First-principles data

| formula | symmetry | method | near-Fermi-level density of states (DOS, window half-width ≈ 0.2 eV) [states/eV per atom] |
|---|---|---|---|
| Zr2S3Se | Cm, #8 | r²SCAN+D3(BJ) | 0.209 |